Simulation summary

We ran ωB97M-V without VV10//ωB97X-D3(BJ) on gaseous HfF4(OMe2) (name: (dimethyl ether)tetrafluorohafnium) (remark: not checked against measurements) and found that its orientationally averaged static electronic polarizability is 9.85 Å³.

When the reaction N-H* + SiH2(NEt2)2 → N-SiH2(NEt2)* + HNEt2 (first ligand exchange) on β-Si3N4(0001) with 6.0 NH2 and 6.0 NH per nm² (1.50 nm² cell) is calculated with r2SCAN+rVV10, the R(H-N) in the transition-state geometry, new bond is 1.35 Å, the R(Si-N) in the transition-state geometry, new bond is 1.90 Å, the transition-state interatomic distance of the N–H bond broken in the reaction is 1.31 Å, the transition-state interatomic distance of the Si–N bond broken in the reaction is 1.92 Å and the minimum possible magnitude of the imaginary frequency at the saddle point is 1380 1/cm.

When chd adsorbed on Si-terminated C54-TiSi2(111) (chd: 1,3-cyclohexadiene) is calculated with detailed balance with unit sticking on optB88-vdW//rev-vdW-DF2 (remark: the same calculation in rev-vdW-DF2 missed its lab check on binding energies), the log₁₀ of the desorption rate coefficient in s⁻¹ at 200 °C is 9.7, the log₁₀ of the desorption rate coefficient in s⁻¹ at 300 °C is 11.1 and the log₁₀ of the desorption rate coefficient in s⁻¹ at 400 °C is 12.2.

When face-centred cubic rhodium (100) with a thin melt-quenched SiC cap layer (layer of 43 atoms per nm², mean of 2 samples, 116 Å² surface cell) is calculated with PBEsol + Boltzmann transport (remark: the same calculation in r2SCAN missed its lab check; a learned potential made the layer), the 1 - p (0 for a specular surface) is 0.613 and the resistivity increase due to surface scattering times film thickness, per surface, for thick films is 4.11 μΩ cm nm.